First-principles data

compound  symmetry  system  method  result
F4OV2  C2/c  -  DFT-PBEsol  total magnetic moment per atom 0.6 Bohr magnetons per atom
HfTa2Al2  P4/mbm  -  DFT-r2SCAN  density of states N(E) averaged over approximately EF ± 0.2 eV 0.488 states/eV per atom
As3Ba(001) surface  P2_1/c  8.5 Å thick layer  SevenNet-0 (machine-learned potential)  surface energy per unit area 0.3 J m⁻²
CoLa8Rh5  I-4  substitutional silver impurity at the rhodium site (site 1 of 2), 1 of 10 replaced  DFT-r2SCAN  density of states N(E) averaged over approximately EF ± 0.4 eV 0.598 states/eV per atom
BiO4Y  P2/c  -  DFT (LDA)  calculated minimum direct energy gap 0.804 eV
La3NPBi  P21/m  -  DFT-HSE06  density of states N(E) averaged over approximately EF ± 0.4 eV 0.067 states/eV per atom
CaPt2GeSi  P4/nmm  -  r2SCAN+SOC  density of states N(E) averaged over approximately EF ± 0.4 eV 0.426 states/eV per atom
Ir4Pt5  I4/mmm  -  MACE-MPA-0 (machine-learned potential)  VRH shear modulus G 104.3 GPa; Young's modulus (Voigt–Reuss–Hill average) 280.4 GPa; c11 432.2 GPa; c12 211.7 GPa; c13 243.0 GPa; c33 431.0 GPa